With LDA, we obtain for AgCuF8Sr2 [Fmmm] (remark: doubtful: it includes the strain energy of another functional's geometry) a SrAgF4–SrCuF4 mixing energy (I4/mcm endmembers as reference) of 9.529 meV/atom.